{"compound": "C6H10O3N2·H2O", "space_group": "P1", "method": "r²SCAN+rVV10 shifted to the HSE06 gap", "direct absorption onset at α = 1 μm⁻¹ [eV]": 6.22, "calculated absorption onset relative to the band gap [eV]": 0.27, "direct absorption onset at α = 10 μm⁻¹ [eV]": 6.38, "α_direct at λ = 589 nm [per μm]": 0.00, "η_max of an ideal 0.5 μm thick solar cell (direct transitions only) [%]": 0.0}
{"compound": "InPSe2S2", "space_group": "P1", "method": "r²SCAN+rVV10 shifted to the HSE06 gap", "direct absorption onset at α = 1 μm⁻¹ [eV]": 3.14, "calculated absorption onset relative to the band gap [eV]": 0.26, "direct absorption onset at α = 10 μm⁻¹ [eV]": 3.44, "α_direct at λ = 589 nm [per μm]": 0.00, "η_max of an ideal 0.5 μm thick solar cell (direct transitions only) [%]": 2.9}
{"compound": "C18H20CuN6O8", "space_group": "P-1", "method": "r²SCAN+rVV10 shifted to the HSE06 gap", "direct absorption onset at α = 1 μm⁻¹ [eV]": 5.01, "calculated absorption onset relative to the band gap [eV]": 1.22, "direct absorption onset at α = 10 μm⁻¹ [eV]": 5.76, "α_direct at λ = 589 nm [per μm]": 0.00, "η_max of an ideal 0.5 μm thick solar cell (direct transitions only) [%]": 0.0}
{"compound": "BaFe3C4O12", "space_group": "R3", "method": "r²SCAN+U shifted to the HSE06 gap", "direct absorption onset at α = 1 μm⁻¹ [eV]": 3.91, "calculated absorption onset relative to the band gap [eV]": 0.12, "direct absorption onset at α = 10 μm⁻¹ [eV]": 6.18, "α_direct at λ = 589 nm [per μm]": 0.00, "η_max of an ideal 0.5 μm thick solar cell (direct transitions only) [%]": 0.1}
{"compound": "Na2SiTeO6", "space_group": "R3", "method": "r²SCAN shifted to the HSE06 gap", "direct absorption onset at α = 1 μm⁻¹ [eV]": 5.57, "calculated absorption onset relative to the band gap [eV]": 0.30, "direct absorption onset at α = 10 μm⁻¹ [eV]": 5.92, "α_direct at λ = 589 nm [per μm]": 0.00, "η_max of an ideal 0.5 μm thick solar cell (direct transitions only) [%]": 0.0}
{"compound": "C7H7N3OS", "space_group": "P-1", "method": "r²SCAN+rVV10 shifted to the HSE06 gap", "direct absorption onset at α = 1 μm⁻¹ [eV]": 3.76, "calculated absorption onset relative to the band gap [eV]": 0.04, "direct absorption onset at α = 10 μm⁻¹ [eV]": 3.97, "α_direct at λ = 589 nm [per μm]": 0.00, "η_max of an ideal 0.5 μm thick solar cell (direct transitions only) [%]": 0.4}
{"compound": "TiSnF6 (titanium tin fluoride)", "space_group": "C2/m", "method": "r²SCAN shifted to the HSE06 gap", "direct absorption onset at α = 1 μm⁻¹ [eV]": 3.87, "calculated absorption onset relative to the band gap [eV]": 0.07, "direct absorption onset at α = 10 μm⁻¹ [eV]": 4.04, "α_direct at λ = 589 nm [per μm]": 0.00, "η_max of an ideal 0.5 μm thick solar cell (direct transitions only) [%]": 0.1}
{"compound": "K3Na(SO3)2", "space_group": "P-3m1", "method": "r²SCAN shifted to the HSE06 gap", "direct absorption onset at α = 1 μm⁻¹ [eV]": 6.39, "calculated absorption onset relative to the band gap [eV]": 0.20, "direct absorption onset at α = 10 μm⁻¹ [eV]": 6.47, "α_direct at λ = 589 nm [per μm]": 0.00, "η_max of an ideal 0.5 μm thick solar cell (direct transitions only) [%]": 0.0}
{"compound": "C5H3N3O5", "space_group": "Pna21", "method": "r²SCAN+rVV10 shifted to the HSE06 gap", "direct absorption onset at α = 1 μm⁻¹ [eV]": 3.52, "calculated absorption onset relative to the band gap [eV]": 0.28, "direct absorption onset at α = 10 μm⁻¹ [eV]": 3.53, "α_direct at λ = 589 nm [per μm]": 0.00, "η_max of an ideal 0.5 μm thick solar cell (direct transitions only) [%]": 1.1}
{"compound": "ZrSnO3 (zirconium tin oxide)", "space_group": "R-3", "method": "r²SCAN+rVV10 shifted to the HSE06 gap", "direct absorption onset at α = 1 μm⁻¹ [eV]": 3.80, "calculated absorption onset relative to the band gap [eV]": 0.86, "direct absorption onset at α = 10 μm⁻¹ [eV]": 3.96, "α_direct at λ = 589 nm [per μm]": 0.00, "η_max of an ideal 0.5 μm thick solar cell (direct transitions only) [%]": 0.2}
{"compound": "MgAtBr", "space_group": "C2/m", "method": "r²SCAN shifted to the HSE06 gap + SOC", "direct absorption onset at α = 1 μm⁻¹ [eV]": 2.98, "calculated absorption onset relative to the band gap [eV]": 0.12, "direct absorption onset at α = 10 μm⁻¹ [eV]": 4.23, "α_direct at λ = 589 nm [per μm]": 0.00, "η_max of an ideal 0.5 μm thick solar cell (direct transitions only) [%]": 4.5}
{"compound": "C11H9FN2O3", "space_group": "P-1", "method": "r²SCAN+rVV10 shifted to the HSE06 gap", "direct absorption onset at α = 1 μm⁻¹ [eV]": 4.42, "calculated absorption onset relative to the band gap [eV]": 0.00, "direct absorption onset at α = 10 μm⁻¹ [eV]": 4.43, "α_direct at λ = 589 nm [per μm]": 0.00, "η_max of an ideal 0.5 μm thick solar cell (direct transitions only) [%]": 0.0}
{"compound": "KMgIrH6 (potassium magnesium iridium hydride)", "space_group": "P312", "method": "r²SCAN shifted to the HSE06 gap + SOC", "direct absorption onset at α = 1 μm⁻¹ [eV]": 4.52, "calculated absorption onset relative to the band gap [eV]": 0.39, "direct absorption onset at α = 10 μm⁻¹ [eV]": 5.88, "α_direct at λ = 589 nm [per μm]": 0.00, "η_max of an ideal 0.5 μm thick solar cell (direct transitions only) [%]": 0.0}
{"compound": "K2AgLaCl6 (potassium silver lanthanum chloride)", "space_group": "P2_1/c", "method": "r²SCAN+rVV10 shifted to the HSE06 gap", "direct absorption onset at α = 1 μm⁻¹ [eV]": 5.39, "calculated absorption onset relative to the band gap [eV]": 0.27, "direct absorption onset at α = 10 μm⁻¹ [eV]": 5.54, "α_direct at λ = 589 nm [per μm]": 0.00, "η_max of an ideal 0.5 μm thick solar cell (direct transitions only) [%]": 0.0}
{"compound": "C9H10NO12Pr", "space_group": "P-1", "method": "r²SCAN+rVV10 shifted to the HSE06 gap", "remark": "4f levels left out", "direct absorption onset at α = 1 μm⁻¹ [eV]": 4.65, "calculated absorption onset relative to the band gap [eV]": 0.17, "direct absorption onset at α = 10 μm⁻¹ [eV]": 4.74, "α_direct at λ = 589 nm [per μm]": 0.00, "η_max of an ideal 0.5 μm thick solar cell (direct transitions only) [%]": 0.0}
{"compound": "C5H3NI2", "space_group": "Fmm2", "method": "r²SCAN+rVV10 shifted to the HSE06 gap", "direct absorption onset at α = 1 μm⁻¹ [eV]": 4.38, "calculated absorption onset relative to the band gap [eV]": 0.52, "direct absorption onset at α = 10 μm⁻¹ [eV]": 4.43, "α_direct at λ = 589 nm [per μm]": 0.00, "η_max of an ideal 0.5 μm thick solar cell (direct transitions only) [%]": 0.0}